First-principles data

AlMe2Cl adsorbed on W(110), with half a layer of O in threefold hollows (2×1), coverage 0.88 per nm², intact by vdW-DF2 (remark: not checked against measurements; counts from the monomer, though the vapour can be largely dimers; at best metastable, as a reacted form is lower in r2SCAN+rVV10) → adsorption energy, defined as E(adsorbate/surface) − E(surface) − E(free adsorbate) -1.31 eV
(2,4-dimethylpentadienyl)(ethylcyclopentadienyl)ruthenium adsorbed on amorphous Si2N2O with 1.7 NH2, 3.4 OH and 3.4 NH per nm², coverage 0.85 per nm², intact by HSE06-D3//r2SCAN+rVV10 (remark: not checked against measurements; one small patch, and a learned potential made the glass; the surface is metastable, as it has a lower form) → adsorption energy, defined as E(adsorbate/surface) − E(surface) − E(free adsorbate) -1.06 eV
atomic O adsorbed on TiN(111), with a full layer of NH in the places of the next N, coverage of 1.08 × 10¹⁴ cm⁻² by vdW-DF2 (remark: not checked against measurements; an idealized termination; a bond of the surface opens) → adsorption energy, defined as E(adsorbate/surface) − E(surface) − E(free adsorbate) -5.72 eV, adsorption energy referenced to half a gas-phase O2 molecule -3.02 eV
SiF4 adspecies on the Si termination of tetragonal MoSi2(112) by RPBE//rev-vdW-DF2 (remark: the same calculation in rev-vdW-DF2 missed its lab check) → energy of adsorption (negative = exothermic) 0.08 eV, ΔE_f (vs. HF(g), SiH4(g), H2(g)) -4.56 eV
acetylacetone (enol) adsorbed on fluorinated wurtzite ZnO(10-10), with 11.9 F per nm², molecular adsorbate, areal density 0.75 nm⁻² by r2SCAN+rVV10 in VASP (remark: not checked against measurements; the surface is metastable, as it has a lower form; at best metastable, as a reacted form is lower in r2SCAN+rVV10; a bond of the surface opens) → adsorption energy, defined as E(adsorbate/surface) − E(surface) − E(free adsorbate) -1.31 eV
adsorbed WCl5 on TMS-capped α-cristobalite SiO2(101), 2.4 O-TMS/nm² and 2.4 OH/nm², molecular adsorbate, areal density 0.61 nm⁻² by rev-vdW-DF2//r2SCAN+rVV10 (remark: not checked against measurements; distant slab atoms move, so it may depend on the cell's size; one of several forms of this termination) → adsorption energy, defined as E(adsorbate/surface) − E(surface) − E(free adsorbate) -0.64 eV
CO on an initially clean, non-crystalline InGaZnO4 surface, molecular adsorbate, areal density 0.86 nm⁻² by r2SCAN+rVV10 (remark: not checked against measurements; one small patch, and a learned potential made the glass; a bond of the surface opens) → adsorption energy, defined as E(adsorbate/surface) − E(surface) − E(free adsorbate) -1.13 eV
EtCpH adsorbed on Ru/Si-terminated CsCl-type RuSi(110), EtCpH: 1-ethylcyclopentadiene by optB88-vdW//rev-vdW-DF2 (remark: the same calculation in rev-vdW-DF2 missed its lab check) → energy of adsorption (negative = exothermic) -1.34 eV, ΔE_form (ref. CH4(g) and H2(g)) 5.74 eV
MoF6 adsorbed on bare Cu2O(111), coverage 0.81 per nm², intact by r2SCAN+rVV10 (remark: not checked against measurements; partly dissociated, with a bond stretched by over 18%; the gap nearly closes, so it's sensitive to the cell and method; distant slab atoms move, so it may depend on the cell's size; the surface is metastable, as it has a lower form) → adsorption energy, defined as E(adsorbate/surface) − E(surface) − E(free adsorbate) -2.28 eV
AlH3(N(CH3)3) adsorbed on Al-terminated θ-CuAl2(001) precovered with 2.2 dmap per nm², 1.83 nm² cell, dmap: 1-dimethylamino-2-propoxide by RPBE//rev-vdW-DF2 (remark: the same calculation in rev-vdW-DF2 missed its lab check on clean surfaces; the surface itself rearranges) → energy of adsorption (negative = exothermic) 0.57 eV
CH2CO on Mo(111) by RPBE//rev-vdW-DF2 (remark: the same calculation in rev-vdW-DF2 missed its lab check) → energy of adsorption (negative = exothermic) -1.89 eV, ΔE_f (vs. CH4(g), H2O(g), H2(g)) 2.06 eV
aluminum acetylacetonate species Al(acac)(CH3)2 on Ru(10-15), acac: acetylacetonate by RPBE//rev-vdW-DF2 (remark: the same calculation in rev-vdW-DF2 missed its lab check; some starts fell apart, so it may be short-lived) → energy of adsorption (negative = exothermic) -0.27 eV, formation energy w.r.t. Al(s) + CH4(g) + H2O(g) + H2(g) 5.52 eV
adsorbed CH3CH2CH2CH3 on Ni/Si-terminated NiSi(111) by rev-vdW-DF2 (remark: this method missed its lab check) → energy of adsorption (negative = exothermic) -0.42 eV, ΔE_form (ref. CH4(g) and H2(g)) 1.53 eV
adsorbed I atom on the Si-terminated TiSi(210) surface (b < c < a) by r2SCAN+rVV10//rev-vdW-DF2 (remark: the same calculation in rev-vdW-DF2 missed its lab check) → energy of adsorption (negative = exothermic) -2.70 eV, ΔE_form (ref. HI(g) and H2(g)) -1.60 eV
C2H6 adsorbed on amorphous HfO2 with 6.7 OH per nm², coverage 0.84 per nm², intact by ωB97M-V//r2SCAN+rVV10 (remark: not checked against measurements; one small patch, and a learned potential made the glass) → adsorption energy, defined as E(adsorbate/surface) − E(surface) − E(free adsorbate) -0.50 eV
aniline adsorbed on hydroxylated monoclinic ZrO2(-111), with 4.5 bridging OH per nm², molecular adsorbate, areal density 0.75 nm⁻² by HSE06-D3//r2SCAN+rVV10 (remark: not checked against measurements; a bond of the surface opens) → adsorption energy, defined as E(adsorbate/surface) − E(surface) − E(free adsorbate) -1.72 eV